Simulation summary

At the LAK level, HgS (mercury(II) sulfide) (space group No. 194) shows a mean density of states in a window of roughly ±0.2 eV centred on E_F of 0.135 states/eV per atom.